Computed values

| Crystal | Symmetry | Case | Method | Remark | A_iso(¹⁸⁹Os) [MHz] |
|---|---|---|---|---|---|
| diamond cubic Si | Fd-3m | interstitial Os, charge 0, spin 1, about Td symmetry, nucleus: Os with 10 Si at 2.45 to 2.72 Å, part of the defect and with the most spin | HSE06 | transition-metal guests' couplings missed their lab check; much of the isotropic part may be the PAW potential's error; the PAW potential made test molecules' isotropic parts too large; the orbital term is left out, and may be large; the isotropic part lacks core polarization; in a test radical the isotropic part was over 25% off the all-electron value | -159 |